Relaxed structures from a DFT study of Ga on Si's site next to Sn on Si's site in Si (Fd-3m)

They can include metastable forms and reference structures, such as a clean host or a free molecule. Learned potentials proposed many of the starting structures, and made any amorphous part.

A periodic cell (GaSi214Sn, charge -1), relaxed in HSE06:
216
Lattice="16.3327 0 0 0 0 16.3327 0 -16.3327 0" pbc="T T T"
Si 0.681 -15.651 0.682
Si 6.125 -15.65 0.681
Si 11.564 -15.65 0.677
Si 3.405 -12.93 0.681
Si 8.846 -12.93 0.681
Si 14.29 -12.929 0.681
Si 0.681 -10.203 0.676
Si 6.125 -10.209 0.681
Si 11.569 -10.208 0.68
Si 3.405 -7.491 0.677
Si 8.847 -7.486 0.68
Si 14.29 -7.485 0.68
Si 0.681 -4.764 0.681
Si 6.126 -4.765 0.681
Si 11.57 -4.765 0.68
Si 3.404 -2.041 0.682
Si 8.852 -2.042 0.676
Si 14.291 -2.042 0.681
Si 4.76 -14.295 2.046
Si 10.207 -14.29 2.043
Si 15.651 -14.288 2.041
Si 2.043 -11.554 2.027
Si 7.484 -11.571 2.043
Si 12.93 -11.569 2.042
Si 15.65 -8.852 2.035
Si 4.765 -8.847 2.043
Si 10.208 -8.847 2.041
Si 2.044 -6.133 2.033
Si 7.485 -6.125 2.042
Si 12.93 -6.125 2.04
Si 4.767 -3.404 2.041
Si 10.203 -3.405 2.035
Si 15.655 -3.4 2.044
Si 2.043 -0.679 2.045
Si 7.501 -0.679 2.027
Si 12.922 -0.678 2.033
Si 3.402 -15.653 3.411
Si 8.846 -15.65 3.403
Si 14.282 -15.656 3.392
Si 0.685 -12.905 3.378
Si 6.123 -12.932 3.405
Si 11.569 -12.93 3.403
Si 3.405 -10.209 3.403
Si 8.846 -10.209 3.402
Si 14.29 -10.208 3.402
Si 0.681 -7.499 3.389
Si 6.124 -7.485 3.403
Si 11.569 -7.485 3.401
Si 3.398 -4.773 3.392
Si 8.847 -4.765 3.402
Si 14.291 -4.764 3.4
Si 0.682 -2.04 3.408
Si 6.149 -2.037 3.378
Si 11.556 -2.041 3.389
Si 2.023 -14.263 4.736
Si 15.655 -6.144 4.744
Si 12.911 -3.4 4.744
Si 4.792 -0.7 4.736
Si 7.482 -14.295 4.767
Si 12.932 -14.291 4.763
Si 4.76 -11.573 4.767
Si 10.207 -11.57 4.762
Si 15.651 -11.569 4.761
Si 2.042 -8.848 4.763
Si 7.485 -8.847 4.762
Si 12.929 -8.848 4.761
Si 4.764 -6.123 4.763
Si 10.207 -6.126 4.761
Si 2.055 -3.409 4.754
Si 7.486 -3.404 4.761
Si 10.207 -0.68 4.763
Si 15.646 -0.667 4.754
Si 6.116 -15.653 6.126
Si 11.571 -15.653 6.125
Si 0.657 -15.602 6.075
Si 3.402 -12.939 6.126
Si 8.846 -12.93 6.123
Si 14.282 -12.92 6.129
Si 0.681 -10.21 6.124
Si 6.125 -10.209 6.123
Si 11.564 -10.205 6.122
Si 3.402 -7.484 6.125
Si 8.85 -7.491 6.122
Si 14.289 -7.489 6.122
Si 0.678 -4.786 6.094
Si 6.135 -4.773 6.129
Si 11.566 -4.765 6.122
Si 3.453 -2.065 6.075
Si 8.845 -2.041 6.124
Si 14.269 -2.044 6.094
Si 15.554 -3.501 7.403
Ga 2.166 -0.556 7.362
Si 4.792 -14.263 7.505
Si 10.207 -14.29 7.485
Si 15.646 -14.282 7.472
Si 2.043 -11.572 7.485
Si 7.501 -11.554 7.485
Si 12.922 -11.56 7.483
Si 10.203 -8.852 7.483
Si 4.765 -8.848 7.485
Si 15.652 -8.848 7.484
Si 12.904 -6.151 7.486
Si 2.04 -6.121 7.487
Si 7.495 -6.133 7.483
Si 4.773 -3.409 7.472
Si 10.207 -3.403 7.484
Si 7.482 -0.679 7.485
Si 12.933 -0.682 7.487
Si 8.845 -15.651 8.846
Si 14.269 -15.622 8.849
Si 0.682 -12.936 8.845
Si 6.149 -12.905 8.843
Si 11.556 -12.916 8.846
Si 3.404 -10.21 8.846
Si 8.852 -10.203 8.847
Si 14.291 -10.208 8.847
Si 0.682 -7.488 8.846
Si 6.139 -7.499 8.846
Si 11.554 -7.501 8.847
Si 3.433 -4.786 8.849
Si 8.846 -4.764 8.847
Si 14.255 -4.8 8.839
Sn 0.695 -2.027 8.833
Si 6.119 -2.04 8.845
Si 11.567 -2.04 8.846
Si 3.453 -15.602 8.87
Si 2.055 -14.282 10.214
Si 7.486 -14.288 10.209
Si 12.911 -14.272 10.205
Si 4.767 -11.569 10.209
Si 10.203 -11.562 10.21
Si 15.655 -11.572 10.205
Si 7.493 -8.852 10.21
Si 2.043 -8.848 10.208
Si 12.93 -8.848 10.208
Si 4.783 -6.144 10.205
Si 10.207 -6.125 10.208
Si 15.655 -6.124 10.206
Si 7.483 -3.4 10.205
Si 12.931 -3.4 10.206
Si 4.773 -0.667 10.214
Si 10.207 -0.679 10.208
Si 2.124 -3.501 10.306
Si 15.554 -0.598 10.306
Si 6.135 -15.656 11.578
Si 0.678 -15.622 11.591
Si 11.566 -15.65 11.571
Si 3.398 -12.92 11.578
Si 8.847 -12.929 11.57
Si 14.291 -12.928 11.569
Si 0.681 -10.208 11.569
Si 6.126 -10.208 11.57
Si 11.569 -10.207 11.57
Si 3.405 -7.489 11.571
Si 8.848 -7.485 11.57
Si 14.293 -7.485 11.567
Si 0.688 -4.8 11.605
Si 6.127 -4.764 11.569
Si 11.57 -4.762 11.567
Si 3.433 -2.044 11.591
Si 8.846 -2.042 11.569
Si 14.255 -2.034 11.605
Si 4.764 -14.291 12.929
Si 10.207 -14.289 12.931
Si 15.655 -14.272 12.949
Si 2.044 -11.56 12.939
Si 7.485 -11.569 12.931
Si 12.93 -11.568 12.93
Si 4.766 -8.848 12.931
Si 10.209 -8.846 12.93
Si 15.652 -8.848 12.93
Si 7.487 -6.125 12.93
Si 12.932 -6.123 12.928
Si 4.783 -3.4 12.949
Si 10.207 -3.403 12.93
Si 15.655 -3.4 12.93
Si 2.04 -0.682 12.927
Si 7.495 -0.678 12.939
Si 2.041 -6.151 12.957
Si 12.904 -0.681 12.957
Si 3.402 -15.653 14.289
Si 8.85 -15.65 14.296
Si 14.289 -15.65 14.294
Si 0.681 -12.916 14.304
Si 6.124 -12.931 14.291
Si 11.569 -12.929 14.291
Si 3.405 -10.205 14.296
Si 8.847 -10.208 14.291
Si 14.29 -10.207 14.291
Si 0.68 -7.501 14.307
Si 6.126 -7.485 14.291
Si 11.57 -7.485 14.29
Si 3.405 -4.765 14.294
Si 8.848 -4.765 14.291
Si 14.293 -4.762 14.29
Si 0.682 -2.04 14.293
Si 6.139 -2.041 14.304
Si 11.554 -2.042 14.307
Si 2.042 -14.29 15.653
Si 7.485 -14.29 15.653
Si 12.929 -14.289 15.653
Si 4.765 -11.57 15.653
Si 10.208 -11.569 15.652
Si 15.65 -11.562 15.658
Si 2.044 -8.852 15.657
Si 7.486 -8.847 15.652
Si 12.93 -8.846 15.651
Si 4.766 -6.126 15.653
Si 10.209 -6.125 15.651
Si 15.652 -6.125 15.653
Si 2.043 -3.403 15.653
Si 7.493 -3.405 15.658
Si 12.93 -3.403 15.653
Si 4.765 -0.68 15.653
Si 10.203 -0.678 15.657
Si 15.652 -0.679 15.653

A periodic cell (GaSi214Sn, charge +1), relaxed in HSE06:
216
Lattice="16.3327 0 0 0 0 16.3327 0 -16.3327 0" pbc="T T T"
Si 11.573 -15.654 0.672
Si 0.682 -15.649 0.68
Si 6.135 -15.647 0.684
Si 3.408 -12.923 0.682
Si 8.851 -12.93 0.677
Si 14.293 -12.934 0.672
Si 0.682 -10.206 0.682
Si 6.126 -10.206 0.682
Si 11.569 -10.212 0.677
Si 3.403 -7.484 0.688
Si 8.845 -7.487 0.682
Si 14.286 -7.496 0.684
Si 0.679 -4.766 0.683
Si 6.123 -4.764 0.688
Si 11.562 -4.769 0.682
Si 3.405 -2.04 0.683
Si 8.845 -2.043 0.682
Si 14.288 -2.043 0.68
Si 4.771 -14.284 2.038
Si 10.211 -14.291 2.034
Si 15.653 -14.288 2.037
Si 2.046 -11.557 2.035
Si 7.488 -11.567 2.039
Si 12.93 -11.572 2.034
Si 4.764 -8.843 2.045
Si 10.206 -8.849 2.039
Si 15.648 -8.849 2.039
Si 2.038 -6.121 2.048
Si 7.482 -6.125 2.045
Si 12.923 -6.132 2.038
Si 4.76 -3.399 2.048
Si 10.196 -3.407 2.036
Si 15.648 -3.405 2.039
Si 2.044 -0.677 2.039
Si 7.488 -0.676 2.04
Si 12.927 -0.681 2.038
Si 3.404 -15.643 3.393
Si 8.844 -15.647 3.393
Si 14.286 -15.647 3.395
Si 0.678 -12.908 3.382
Si 6.125 -12.924 3.402
Si 11.568 -12.929 3.395
Si 3.403 -10.2 3.405
Si 8.845 -10.206 3.401
Si 14.286 -10.205 3.392
Si 0.68 -7.49 3.398
Si 6.12 -7.482 3.407
Si 11.563 -7.487 3.402
Si 3.397 -4.758 3.41
Si 8.839 -4.764 3.405
Si 14.282 -4.766 3.393
Si 0.675 -2.036 3.393
Si 6.129 -2.041 3.398
Si 11.547 -2.039 3.382
Si 2.048 -14.255 4.729
Si 15.652 -11.553 4.748
Si 12.894 -3.409 4.729
Si 10.192 -0.68 4.748
Si 7.489 -14.284 4.757
Si 12.926 -14.287 4.758
Si 4.765 -11.559 4.762
Si 10.207 -11.568 4.758
Si 12.923 -8.85 4.757
Si 2.038 -8.84 4.768
Si 7.482 -8.843 4.763
Si 4.756 -6.117 4.771
Si 10.198 -6.126 4.762
Si 15.635 -6.136 4.752
Si 2.026 -3.387 4.769
Si 7.479 -3.399 4.768
Si 4.776 -0.663 4.752
Si 15.649 -0.677 4.753
Si 0.67 -15.595 6.069
Si 6.134 -15.643 6.123
Si 11.545 -15.647 6.1
Si 3.406 -12.92 6.121
Si 8.845 -12.923 6.12
Si 14.286 -12.905 6.099
Si 0.679 -10.205 6.122
Si 6.123 -10.2 6.125
Si 11.562 -10.206 6.12
Si 3.397 -7.478 6.13
Si 8.839 -7.484 6.125
Si 14.283 -7.495 6.123
Si 0.676 -4.78 6.108
Si 6.117 -4.758 6.13
Si 11.559 -4.767 6.121
Si 3.42 -2.037 6.107
Si 8.844 -2.04 6.123
Si 14.234 -2.03 6.069
Si 15.483 -3.491 7.397
Si 2.131 -0.511 7.397
Si 4.798 -14.255 7.479
Si 10.201 -14.288 7.479
Si 15.649 -14.249 7.456
Si 2.044 -11.562 7.483
Si 7.492 -11.557 7.481
Si 12.927 -11.562 7.479
Si 10.196 -8.853 7.481
Si 4.76 -8.84 7.489
Si 15.648 -8.849 7.484
Si 12.894 -6.159 7.479
Si 2.026 -6.12 7.501
Si 7.479 -6.121 7.489
Si 4.759 -3.387 7.501
Si 10.201 -3.405 7.483
Si 7.488 -0.677 7.484
Si 12.888 -0.677 7.456
Si 14.263 -15.624 8.745
Si 8.848 -15.649 8.845
Si 0.684 -12.922 8.844
Si 6.146 -12.908 8.849
Si 11.56 -12.922 8.834
Si 3.405 -10.205 8.848
Si 8.845 -10.206 8.845
Si 14.288 -10.209 8.845
Si 6.129 -7.49 8.847
Si 11.547 -7.506 8.849
Si 8.844 -4.766 8.848
Sn 0.747 -2.107 8.781
Si 11.561 -2.045 8.844
Si 3.458 -15.595 8.858
Si 0.675 -7.496 8.853
Si 3.419 -4.78 8.851
Si 14.234 -4.819 8.858
Si 6.135 -2.036 8.853
Si 7.49 -14.288 10.207
Si 12.923 -14.284 10.192
Si 2.071 -14.249 10.211
Si 4.779 -11.553 10.208
Si 10.205 -11.566 10.208
Si 15.656 -11.564 10.204
Si 12.927 -8.851 10.207
Si 2.044 -8.849 10.211
Si 7.488 -8.849 10.212
Si 4.775 -6.136 10.225
Si 10.192 -6.14 10.209
Si 15.649 -6.135 10.211
Si 7.488 -3.405 10.211
Si 12.888 -3.432 10.211
Si 4.774 -0.677 10.211
Si 10.203 -0.684 10.204
Si 2.13 -3.491 10.377
Ga 15.446 -0.474 10.414
Si 11.583 -15.667 11.554
Si 0.782 -15.624 11.597
Si 6.132 -15.647 11.574
Si 3.428 -12.905 11.574
Si 8.855 -12.934 11.567
Si 14.306 -12.945 11.554
Si 0.682 -10.209 11.572
Si 6.135 -10.205 11.574
Si 11.573 -10.216 11.567
Si 3.404 -7.495 11.577
Si 8.844 -7.496 11.574
Si 14.286 -7.493 11.574
Si 0.669 -4.819 11.626
Si 6.134 -4.766 11.577
Si 11.544 -4.789 11.574
Si 14.263 -2.141 11.597
Si 3.458 -2.03 11.626
Si 8.848 -2.043 11.572
Si 4.77 -14.287 12.934
Si 10.219 -14.298 12.923
Si 15.668 -14.284 12.938
Si 2.048 -11.562 12.933
Si 7.493 -11.572 12.93
Si 12.937 -11.58 12.923
Si 4.771 -8.85 12.937
Si 10.211 -8.854 12.93
Si 15.653 -8.851 12.933
Si 7.489 -6.132 12.937
Si 12.926 -6.131 12.934
Si 10.201 -3.409 12.933
Si 7.49 -0.681 12.933
Si 12.921 -0.697 12.939
Si 2.048 -6.159 12.966
Si 4.798 -3.409 12.966
Si 15.649 -3.432 12.972
Si 2.071 -0.677 12.972
Si 8.855 -15.654 14.287
Si 14.306 -15.667 14.277
Si 3.428 -15.647 14.315
Si 0.693 -12.922 14.3
Si 6.133 -12.929 14.292
Si 11.577 -12.938 14.283
Si 3.408 -10.206 14.298
Si 8.851 -10.212 14.291
Si 14.293 -10.216 14.287
Si 0.678 -7.506 14.313
Si 6.125 -7.487 14.297
Si 11.568 -7.494 14.292
Si 3.406 -4.767 14.301
Si 8.845 -4.769 14.298
Si 14.286 -4.789 14.316
Si 11.56 -2.055 14.3
Si 0.683 -2.045 14.299
Si 6.145 -2.039 14.313
Si 7.493 -14.291 15.649
Si 12.937 -14.298 15.641
Si 10.213 -11.574 15.647
Si 12.93 -8.854 15.649
Si 2.048 -14.288 15.659
Si 4.769 -11.568 15.653
Si 15.652 -11.566 15.655
Si 2.046 -8.853 15.664
Si 7.488 -8.849 15.654
Si 4.765 -6.126 15.662
Si 10.207 -6.13 15.653
Si 15.651 -6.14 15.668
Si 2.044 -3.405 15.659
Si 7.492 -3.407 15.664
Si 12.927 -3.409 15.659
Si 4.779 -0.68 15.668
Si 10.205 -0.681 15.655
Si 15.656 -0.684 15.657

A periodic cell (GaSi214Sn, charge -1), relaxed in HSE06:
216
Lattice="16.3327 0 0 0 0 16.3327 0 -16.3327 0" pbc="T T T"
Si 0.68 -15.652 0.678
Si 6.13 -15.65 0.682
Si 11.57 -15.65 0.679
Si 3.404 -12.929 0.68
Si 8.848 -12.93 0.679
Si 14.29 -12.931 0.679
Si 0.681 -10.203 0.685
Si 6.125 -10.208 0.68
Si 11.569 -10.209 0.679
Si 3.404 -7.486 0.68
Si 8.847 -7.486 0.68
Si 14.289 -7.491 0.682
Si 0.681 -4.764 0.679
Si 6.125 -4.765 0.68
Si 11.569 -4.765 0.679
Si 3.404 -2.042 0.679
Si 8.842 -2.042 0.685
Si 14.291 -2.041 0.678
Si 4.766 -14.289 2.039
Si 10.21 -14.29 2.04
Si 15.652 -14.291 2.039
Si 2.044 -11.563 2.035
Si 7.487 -11.569 2.04
Si 12.929 -11.571 2.04
Si 15.65 -8.852 2.036
Si 4.765 -8.846 2.041
Si 10.208 -8.847 2.04
Si 2.042 -6.125 2.04
Si 7.486 -6.125 2.041
Si 12.928 -6.127 2.039
Si 4.764 -3.403 2.04
Si 10.202 -3.405 2.035
Si 15.651 -3.403 2.039
Si 2.042 -0.679 2.039
Si 7.491 -0.678 2.036
Si 12.93 -0.68 2.039
Si 14.292 -15.653 3.404
Si 3.405 -15.65 3.398
Si 8.844 -15.65 3.397
Si 0.68 -12.916 3.388
Si 6.125 -12.929 3.402
Si 11.57 -12.931 3.402
Si 3.404 -10.207 3.402
Si 8.847 -10.208 3.402
Si 14.289 -10.205 3.397
Si 0.682 -7.501 3.386
Si 6.124 -7.485 3.403
Si 11.569 -7.486 3.402
Si 3.401 -4.762 3.403
Si 8.847 -4.765 3.402
Si 14.289 -4.766 3.398
Si 0.68 -2.041 3.4
Si 6.141 -2.042 3.386
Si 11.556 -2.041 3.388
Si 2.04 -14.272 4.743
Si 15.653 -6.151 4.736
Si 12.911 -3.401 4.743
Si 4.79 -0.681 4.737
Si 7.488 -14.289 4.761
Si 12.93 -14.291 4.764
Si 4.764 -11.568 4.763
Si 10.209 -11.57 4.762
Si 15.65 -11.56 4.754
Si 2.042 -8.848 4.763
Si 7.486 -8.846 4.762
Si 12.928 -8.849 4.761
Si 4.763 -6.123 4.764
Si 10.207 -6.125 4.763
Si 2.04 -3.401 4.763
Si 7.487 -3.403 4.763
Si 10.2 -0.678 4.754
Si 15.654 -0.682 4.766
Si 11.559 -15.657 6.115
Si 0.684 -15.622 6.101
Si 6.129 -15.65 6.122
Si 3.404 -12.928 6.123
Si 8.848 -12.929 6.123
Si 14.296 -12.92 6.115
Si 0.681 -10.209 6.123
Si 6.125 -10.207 6.123
Si 11.569 -10.208 6.123
Si 3.401 -7.485 6.126
Si 8.847 -7.486 6.123
Si 14.289 -7.489 6.122
Si 0.673 -4.8 6.088
Si 6.124 -4.762 6.126
Si 11.567 -4.764 6.123
Si 3.439 -2.034 6.088
Si 8.848 -2.042 6.123
Si 14.261 -2.045 6.101
Si 15.571 -3.5 7.387
Si 2.14 -0.598 7.387
Si 4.784 -14.272 7.487
Si 10.208 -14.288 7.484
Si 15.64 -14.282 7.478
Si 2.039 -11.572 7.488
Si 7.492 -11.563 7.483
Si 12.928 -11.569 7.484
Si 10.202 -8.852 7.483
Si 4.764 -8.848 7.485
Si 15.651 -8.849 7.485
Si 2.04 -6.125 7.487
Si 7.487 -6.125 7.485
Si 12.911 -6.145 7.487
Si 4.764 -3.401 7.487
Si 10.211 -3.4 7.488
Si 7.488 -0.679 7.485
Si 12.921 -0.668 7.478
Si 8.849 -15.652 8.847
Si 3.426 -15.622 8.843
Si 14.241 -15.602 8.821
Si 0.679 -12.936 8.848
Si 6.139 -12.916 8.847
Si 3.404 -10.209 8.846
Si 8.842 -10.203 8.846
Si 14.291 -10.21 8.847
Si 0.68 -7.488 8.847
Si 6.141 -7.501 8.845
Si 11.556 -7.499 8.847
Si 8.848 -4.764 8.846
Si 14.261 -4.787 8.843
Si 6.127 -2.041 8.847
Si 11.576 -2.04 8.848
Si 11.545 -12.906 8.85
Si 3.439 -4.8 8.854
Sn 0.665 -2.026 8.862
Si 2.049 -14.282 10.22
Si 7.488 -14.291 10.208
Si 12.903 -14.264 10.188
Si 4.773 -11.561 10.209
Si 10.194 -11.554 10.208
Si 15.652 -11.573 10.208
Si 7.491 -8.852 10.209
Si 2.042 -8.849 10.208
Si 12.93 -8.848 10.208
Si 4.79 -6.151 10.207
Si 10.2 -6.134 10.209
Si 15.654 -6.122 10.205
Si 7.488 -3.403 10.208
Si 12.921 -3.41 10.22
Si 4.761 -0.682 10.205
Si 10.212 -0.68 10.208
Si 2.14 -3.5 10.289
Ga 15.526 -0.555 10.333
Si 6.123 -15.653 11.567
Si 11.579 -15.654 11.567
Si 0.705 -15.603 11.618
Si 3.412 -12.92 11.564
Si 8.848 -12.931 11.57
Si 14.293 -12.94 11.567
Si 0.68 -10.21 11.569
Si 6.13 -10.205 11.57
Si 11.57 -10.209 11.57
Si 3.405 -7.489 11.571
Si 8.844 -7.491 11.57
Si 14.292 -7.484 11.567
Si 0.684 -4.787 11.598
Si 6.129 -4.766 11.571
Si 11.559 -4.773 11.564
Si 14.241 -2.066 11.618
Si 3.426 -2.044 11.599
Si 8.849 -2.041 11.569
Si 4.763 -14.291 12.93
Si 10.213 -14.295 12.925
Si 2.043 -11.569 12.932
Si 7.487 -11.571 12.931
Si 12.934 -11.574 12.925
Si 4.766 -8.848 12.931
Si 10.21 -8.848 12.931
Si 15.652 -8.848 12.93
Si 2.04 -6.145 12.948
Si 7.488 -6.127 12.931
Si 12.93 -6.123 12.929
Si 4.784 -3.4 12.948
Si 10.208 -3.404 12.932
Si 15.64 -3.41 12.938
Si 2.049 -0.667 12.938
Si 7.488 -0.68 12.93
Si 15.672 -14.263 12.957
Si 12.903 -0.7 12.957
Si 3.412 -15.656 14.3
Si 8.848 -15.65 14.29
Si 14.293 -15.654 14.281
Si 0.677 -12.905 14.315
Si 6.125 -12.931 14.29
Si 11.572 -12.932 14.288
Si 3.404 -10.208 14.291
Si 8.848 -10.209 14.291
Si 14.29 -10.209 14.29
Si 0.68 -7.499 14.304
Si 6.125 -7.486 14.291
Si 11.57 -7.486 14.29
Si 3.404 -4.764 14.292
Si 8.848 -4.765 14.291
Si 14.296 -4.773 14.3
Si 0.679 -2.04 14.284
Si 6.139 -2.041 14.304
Si 11.545 -2.037 14.315
Si 7.487 -14.29 15.65
Si 12.934 -14.295 15.646
Si 10.21 -11.571 15.649
Si 12.929 -8.848 15.65
Si 2.039 -3.4 15.648
Si 15.652 -0.68 15.648
Si 2.043 -14.288 15.652
Si 4.765 -11.57 15.651
Si 15.652 -11.554 15.666
Si 2.044 -8.852 15.658
Si 7.487 -8.847 15.651
Si 4.764 -6.125 15.652
Si 10.209 -6.125 15.651
Si 15.65 -6.133 15.66
Si 7.492 -3.405 15.658
Si 12.928 -3.404 15.652
Si 4.773 -0.679 15.66
Si 10.194 -0.68 15.666
